r2SCAN+rVV10 run on Cs3K2InCl6 (space group C2/m) finished: mean atomic volume = 35.7 Å^3/atom
r2SCAN+rVV10 run on Na3NdPm2Te6 (space group C2/m) finished: mean atomic volume = 32.6 Å^3/atom
r2SCAN+rVV10 run on C14H10N4S2 (space group P21/c, monoclinic) finished: mean atomic volume = 10.3 Å^3/atom
r²SCAN run on LaZn9In2 (space group R-3m) finished: mean atomic volume = 17.7 Å^3/atom
r²SCAN run on LiBiTi2O6 (space group R3) finished: mean atomic volume = 11.4 Å^3/atom
r²SCAN run on AuRh2Sc2 (space group P4/mbm, tetragonal) finished: mean atomic volume = 17.4 Å^3/atom
r2SCAN+rVV10 run on Br4C2Ce4I (space group C2/m, monoclinic) finished: mean atomic volume = 28.2 Å^3/atom
r2SCAN+rVV10 run on AgCl2Cs2F2 (space group Cmce, orthorhombic) finished: mean atomic volume = 26.1 Å^3/atom